{"formula": "Ni2AuAg", "sg": "Pmm2", "xc": "DFT-PBE", "total magnetic moment per atom [Bohr magnetons per atom]": 0.2}
{"formula": "YScBN3", "sg": "Imm2", "xc": "PBEsol0", "calculated Eg^dir [eV]": 2.530}
{"formula": "FeCoPt", "sg": "C2/m", "case": "+2% isotropic strain within the (100) plane", "xc": "rSCAN", "total magnetic moment per atom [Bohr magnetons per atom]": 1.7}
{"formula": "Li2SnF6", "sg": "P-31m", "case": "+1% [11-20] uniaxial strain, lateral dimensions fixed", "xc": "SevenNet-0 (machine-learned potential)", "strain-induced change in total energy [meV per atom]": 0.325, "uniaxial stress (+ tensile, − compressive) [GPa]": 0.904}
{"formula": "Cu2AlGaO4", "sg": "Imm2", "xc": "DFT-r2SCAN", "a [Å]": 2.906, "unit cell dimension b [Å]": 22.77, "c-axis lattice parameter [Å]": 5.049, "density [g/cm³]": 5.720, "average distance from each atom to its closest neighbor [Å]": 1.880, "d_min(Cu–first shell) [Å]": 1.857}
{"formula": "KYZr2O6", "sg": "P4/mmm", "xc": "TPSS", "remark": "doubtful: it includes the strain energy of another functional's geometry", "enthalpy of formation [eV atom⁻¹]": -3.2}
{"formula": "ScIn2GaN4", "sg": "Cmmm", "case": "-1.2% isotropic strain within the (001) plane", "xc": "DFT-PBE", "calculated Eg^dir [eV]": 0.514}
{"formula": "WMoSSe3", "sg": "P3m1", "xc": "DFT-PBE", "calculated electronic band gap [eV]": 0.7}